DFT results

Compound	System	Method	Remark	Result
methylated amorphous SiO2 (a model of SiOCH), with 2.8 Si-CH3 and 1.4 OH per nm²	reaction C3H9Si* + H2 → C3H10Si + H* at a full inhibitor layer of hexamethyldisilazane (bound by SiMe3(NHSiMe3) + H* → SiC3H9* + SiC3H11N; 0.7 per nm²), 1.45 nm² cell	r2SCAN+rVV10	this method missed its lab check on layers' densities and losses; one patch of a glass that a learned potential made; the slab may have a lower form	reaction barrier from the adsorbed state 2.62 eV; saddle-point energy relative to the isolated reactants 2.55 eV; reaction energy from the separated reactants to the adsorbed products 0.91 eV; reaction energy from the separated reactants to the separated products 1.37 eV; desorption energy of the gaseous by-product 0.45 eV
amorphous InGaZnO$_4$ film surface with an areal OH density of 6.9/nm²	reaction Ru(tmm)(CO)3 → Ru(tmm)(CO)2* + CO (Ru(tmm)(CO)3 = tricarbonyl(trimethylenemethane)ruthenium), 1.16 nm² cell	ωB97M-V//r2SCAN+rVV10	r2SCAN+rVV10 missed its lab check on barriers; one patch of a glass that a learned potential made; the slab has a lower form	reaction barrier from the adsorbed state 1.39 eV; saddle-point energy relative to the isolated reactants 0.58 eV